DFT results

α-cristobalite SiO2(101) with 4.9 single silanols per nm², reaction O-H* + O-Sn(NMe2)3* → (O)2Sn(NMe2)2* + HNMe2 (later ligand exchange; following O-H* + Sn(NMe2)4 → O-Sn(NMe2)3* + HNMe2; the grafted Sn is bonded to one O of the surface), 1.63 nm² cell
functional: r2SCAN+rVV10
remark: this method missed its lab check on barriers; a higher saddle may lie on the way; the saddle covers only a later part of the step
E_a: 0.09 eV
overall E_a (max. rise from any state to a later state, incl. desorption): 0.32 eV